At the DFT (r2SCAN) level, Co10 Nb1 V1 (C2/m, no. 12) (remark: doubtful) shows an electronic density of states near the Fermi level (within about 0.4 eV) of 0.825 states/eV per atom, a spin polarisation near the Fermi level of -56.09 %, a largest normal-mode wavenumber at the simulation cell's Brillouin-zone center of 280.7 cm-1, a maximum site-projected spin moment of 1.787 μB and a ΔH_mix relative to VCo₅ (Cmmm) and NbCo₅ (Cmmm) of 10.16 meV atom⁻¹.
According to rev-vdW-DF2, Al6 Hf2 Zn3 Zr1 (C2/m, no. 12) has an electronic density of states near the Fermi level (within about 0.4 eV) of 0.274 states/eV per atom and a ΔH_mix relative to HfZnAl₂ (P4/mmm) and ZrZnAl₂ (P4/mmm) of 0.097 meV atom⁻¹.
At the hybrid DFT (HSE06) level, C2 Ge6 Pb1 Si7 (Imm2, no. 44) (+1.6% uniaxial strain along [001]) shows an electronic density of states near the Fermi level (within about 0.4 eV) of 0.151 states/eV per atom.
According to WC, Au1 Cu1 In4 Sc6 (I4/mmm, no. 139) has an electronic density of states near the Fermi level (within about 0.4 eV) of 0.851 states/eV per atom.
According to OFR2, fluorite-type PtSn₂ (remark: doubtful) has an electronic density of states near the Fermi level (within about 0.4 eV) of 0.413 states/eV per atom.
According to hybrid DFT (HSE06), nickel(II) sulfide (Fm3̄m, no. 225) has an electronic density of states near the Fermi level (within about 0.4 eV) of 0.501 states/eV per atom and a largest normal-mode wavenumber at the simulation cell's Brillouin-zone center of 300.5 cm-1.
According to MVS, Ge1 Nb4 S4 Si3 (I4̄2m, no. 121) (on the lattice of Nb4Si3GeSe4) has an electronic density of states near the Fermi level (within about 0.4 eV) of 0.376 states/eV per atom.
At the hybrid DFT (HSE06) level, Al4 Fe1 Ir6 Mn1 (C2/m, no. 12) shows an electronic density of states near the Fermi level (within about 0.4 eV) of 0.117 states/eV per atom, a spin polarisation near the Fermi level of 48.40 % and a maximum site-projected spin moment of 4.145 μB.
According to r²SCAN+SOC, Ge1 Si3 Ta1 W1 (P4mm, no. 99) has an electronic density of states near the Fermi level (within about 0.4 eV) of 0.219 states/eV per atom.
At the rev-vdW-DF2 level, Ge1 Mg4 Mn4 Si3 (I4mm, no. 107) (remark: not the ground state) shows an electronic density of states near the Fermi level (within about 0.4 eV) of 0.578 states/eV per atom, a spin polarisation near the Fermi level of -12.42 % and a maximum site-projected spin moment of 1.968 μB.
According to r²SCAN+rVV10, YZrCo3Al (R3m) has an electronic density of states near the Fermi level (within about 0.4 eV) of 0.912 states/eV per atom and a ΔH_mix relative to Zr₂Co₃Al (R3̄m) and Y₂Co₃Al (R3̄m) of 30.69 meV atom⁻¹.
At the MS-B86bl level, La6 O4 Pb1 Sn1 (Cmmm, no. 65) shows an electronic density of states near the Fermi level (within about 0.4 eV) of 0.416 states/eV per atom.
According to DFT-LDA, Hf1 Ni4 Sc1 Si4 (Cmmm, no. 65) has an electronic density of states near the Fermi level (within about 0.4 eV) of 0.591 states/eV per atom and a ΔH_mix relative to ScNi₂Si₂ (I4/mmm) and HfNi₂Si₂ (I4/mmm) of -1.186 meV atom⁻¹.
According to hybrid DFT (HSE06), Al1 Cu4 Ga1 S6 (Cm, no. 8) has an electronic density of states near the Fermi level (within about 0.4 eV) of 0.392 states/eV per atom.
According to hybrid DFT (HSE06), Se8 Te3 W1 (R3̄m, no. 166) (at 3 GPa) has an electronic density of states near the Fermi level (within about 0.4 eV) of 0.302 states/eV per atom.
At the DFT (r2SCAN) level, Ge3 Si1 Ta4 Ti4 (Amm2, no. 38) (on the lattice of Zr4Ta4SiGe3) shows an electronic density of states near the Fermi level (within about 0.4 eV) of 0.613 states/eV per atom.
According to DFT-LDA, Cu2 Fe1 Pt1 (P4/mmm, no. 123) has an electronic density of states near the Fermi level (within about 0.4 eV) of 1.000 states/eV per atom, a spin polarisation near the Fermi level of -69.69 % and a maximum site-projected spin moment of 2.873 μB.
At the HSE12s level, Zr2TaRu6Sn3 (Cmmm) shows an electronic density of states near the Fermi level (within about 0.4 eV) of 0.365 states/eV per atom.
At the optB86b-vdW level, As3 Ca2 Mn2 P1 Rh2 (C2, no. 5) shows an electronic density of states near the Fermi level (within about 0.4 eV) of 0.572 states/eV per atom.
At the hybrid DFT (HSE06) level, BaMgPdZn (Cm) shows an electronic density of states near the Fermi level (within about 0.4 eV) of 0.469 states/eV per atom.
According to vdW-DF3-opt2, Ta8Co2SiGe (P422) has an electronic density of states near the Fermi level (within about 0.4 eV) of 0.837 states/eV per atom and a ΔH_mix relative to Ta₄CoSi (I422) and Ta₄CoGe (I422) of -2.286 meV atom⁻¹.
According to optB88-vdW, Ta2NbN3 (Ima2) has an electronic density of states near the Fermi level (within about 0.4 eV) of 0.129 states/eV per atom.
According to r²SCAN+SOC, B2 Cu1 Pt1 Rh4 Sc2 (I4/mmm, no. 139) has an electronic density of states near the Fermi level (within about 0.4 eV) of 0.370 states/eV per atom.
According to N12, In2CuGa3O6 (C2/m) (-1.5% biaxial strain in the (001) plane) has an electronic density of states near the Fermi level (within about 0.4 eV) of 0.217 states/eV per atom.
According to DFT-LDA, LiCoO2 (Pmmn) has an electronic density of states near the Fermi level (within about 0.4 eV) of 0.588 states/eV per atom.
According to optB88-vdW, Hf4SnPbAs6 (I-42m) (+1.6% biaxial strain in the (100) plane, other dimensions held) (remark: doubtful) has an electronic density of states near the Fermi level (within about 0.4 eV) of 0.413 states/eV per atom.
At the DFT (r2SCAN) level, Pd4 Ta1 V3 (I4mm, no. 107) shows an electronic density of states near the Fermi level (within about 0.4 eV) of 0.880 states/eV per atom, a largest normal-mode wavenumber at the simulation cell's Brillouin-zone center of 259.8 cm-1 and a ΔH_mix relative to TaPd (P4/nmm) and VPd (P4/nmm) of 20.51 meV atom⁻¹.
At the DFT-LDA level, Au2 Ru1 V1 (P4/mmm, no. 123) (remark: doubtful) shows an electronic density of states near the Fermi level (within about 0.4 eV) of 0.838 states/eV per atom, a spin polarisation near the Fermi level of 66.47 % and a maximum site-projected spin moment of 1.529 μB.
According to hybrid DFT (HSE06), CdSc4Zr (P4/mmm) has an electronic density of states near the Fermi level (within about 0.4 eV) of 1.037 states/eV per atom.
At the hybrid DFT (HSE06) level, Al1 Au1 Hf1 (Amm2, no. 38) (remark: doubtful: the cells may differ in a second way, such as a distortion that only some of them made, so their differences needn't come from the stated change) shows an electronic density of states near the Fermi level (within about 0.4 eV) of 0.400 states/eV per atom.
At the optB88-vdW level, Ga2Al4N3As3 (P3m1) shows an electronic density of states near the Fermi level (within about 0.4 eV) of 0.089 states/eV per atom.
At the hybrid DFT (HSE06) level, Al1 In2 Pd9 (Immm, no. 71) shows an electronic density of states near the Fermi level (within about 0.4 eV) of 0.277 states/eV per atom.